Computed values

crystal; space group; functional; free-carrier plasma frequency [eV]; RMS Fermi velocity [×10⁵ m/s]; resistivity–mean free path product (ρλ) [×10⁻¹⁶ Ω m²]; minimum plasma frequency [eV]; highest plasma frequency ωp in any direction [eV]; product of bulk resistivity and mean free path (ρ0λ) along the optimal axis [×10⁻¹⁶ Ω m²]
Sc2Mg2Cu3; R-3m; DFT-r2SCAN; 3.62; 4.30; 17.0; 3.38; 4.07; 13.8